Computed values

r²SCAN+rVV10 gives RbYTe2O6 in Pnma, no. 62 a cohesive energy (Ec) of 4.81 eV atom⁻¹.
r²SCAN+rVV10 predicts that α-FeBiO3 has a cohesive energy (Ec) of 4.75 eV atom⁻¹.
DFT-r2SCAN gives chalcopyrite ZnGeP2 in I-42d, no. 122 a cohesive energy (Ec) of 3.32 eV atom⁻¹.
DFT-r2SCAN predicts that δ-Ni2Si has a cohesive energy (Ec) of 5.17 eV atom⁻¹.
AFQMC gives 1T-SnSe2 in P-3m1, no. 164 (on the r2SCAN+rVV10 structure) a cohesive energy (Ec) of 3.31 eV atom⁻¹. In experiments on it, the cohesive energy is 3.03 eV per atom (heats of formation).
r²SCAN+rVV10 gives orthoferrite FeYbO3 a cohesive energy (Ec) of 5.79 eV atom⁻¹.
r²SCAN+rVV10 gives Ba3NiTa2O9 (barium nickel tantalum oxide) in P-3m1, no. 164 a cohesive energy (Ec) of 6.72 eV atom⁻¹.
RPA gives D022 Al3Ta (on the r2SCAN structure) a cohesive energy (Ec) of 4.79 eV atom⁻¹. Experiment gives it a cohesive energy of 4.79 eV per atom (DO22, derived from heat of formation).
DFT-r2SCAN gives L12 Rh3Ta a cohesive energy (Ec) of 6.72 eV atom⁻¹.
r²SCAN+rVV10 predicts that double perovskite WMgBa2O6 in Fm-3m, no. 225 has a cohesive energy (Ec) of 6.26 eV atom⁻¹.
r²SCAN+rVV10 predicts that AsSeI in P21/c, no. 14 has a cohesive energy (Ec) of 2.59 eV atom⁻¹.
r²SCAN+rVV10 gives Ni2ZrSn in Fm-3m a cohesive energy (Ec) of 5.34 eV atom⁻¹.